DFT results

formula; case; functional; remark; result
glassy Zn2SiO4; reaction Zn-O + CH3OH → Zn-OCH3 + H-O of one molecule with one Zn-O bond, at one 1.97 Å bond picked as typical, with the attacked Zn bonded to 4 O, and the leaving O to 1 Si and 2 Zn at angles of 117° and 130° to the bond, before the molecule comes; r2SCAN+rVV10; a learned potential made the glass; "Bader effective charge of the Zn being attacked 1.36 e; partial charge (Bader) on the leaving O -1.46 e"
glassy InGaZnO4; reaction Zn-O + H2 → Zn-H + H-O of one molecule with one Zn-O bond, one representative 2.05 Å Zn–O bond, attacked Zn bonded to 5 O, leaving O bonded to 2 In and 2 Zn at 94°, 101° and 118° to the bond, product state; r2SCAN+rVV10; "a learned potential made the glass; other bonds change too; reducing the cations instead may be far more favourable"; "Bader effective charge of the Zn being attacked 1.22 e; partial charge (Bader) on the leaving O -1.30 e; Bader charge on the attacking H atom of the molecule -0.40 e; transferred-H Bader charge 0.63 e"